Calculations on Cd substituting for In in Hf6PdIn2 in P-62m (1 in 6) with LDA yield a density of states within about 0.4 eV of the Fermi energy of 1.030 states/eV per atom.
Calculations on the neutral tin vacancy (site 1 of 6) in Sn3Si2 in Cm, monoclinic (Si-rich case, periodic cell with 30 atoms) with r2SCAN+SOC (remark: doubtful: it includes the strain energy of another functional's geometry) yield a defect formation enthalpy ΔHf of 1.68 eV.
Calculations on gold at the mercury position in SnHgK2Se4 in I-42m, tetragonal (substitution level 1/4) with r2SCAN+D3(BJ) yield a substitutional energy of 1.50 eV.
Calculations on a thin (0001)-oriented layer of Ru3Nb (~9 Å thick, outermost Ru replaced by Pt) with r2SCAN (remark: doubtful) yield a density of states within about 0.2 eV of the Fermi energy of 0.671 states/eV per atom.
Calculations on a (110) slab of GaMn2W in P4/mmm, tetragonal (t_film = 4.2 Å) with HSE06 yield a calculated E_gap of 0.00 eV.
With WC, we obtain for FeLaBa2O6 in Fm-3m, cubic (remark: not the ground state) a volume per atom of 14.6 Å3/atom.
With r2SCAN+D3(BJ), we obtain for a (010) slab of Bi3PtBa in Pmn21, orthorhombic (t_film = 6.5 Å) a density of states within about 0.2 eV of the Fermi energy of 0.704 states/eV per atom.
With r2SCAN, we obtain for a neutral silver-on-copper antisite defect (site 2 of 3) in Cu7Ag in Cmmm, orthorhombic (32-atom supercell) an avg. 1NN radial relaxation around the defect (+ outward, − inward) of 0.055 Å and a maximum change in position of a host atom of 0.069 Å.
With PBEsol, we obtain for L12 Pt3Zn a bulk modulus of 247 GPa.
With PBEsol, we obtain for a neutral fluorine interstitial in AlFeGd3S7 in P63, hexagonal (24-atom supercell) a calculated gap between the highest occupied and lowest unoccupied levels of 0.190 eV.
Calculations on Zn2SrBa in P4/mmm, tetragonal with HSE06 yield a density of states within about 0.4 eV of the Fermi energy of 0.662 states/eV per atom.
With r2SCAN, we obtain for a (010) slab of Al3CuRu2 in Cmmm, orthorhombic (t_film = 18.7 Å) a work function φ of 4.81 eV.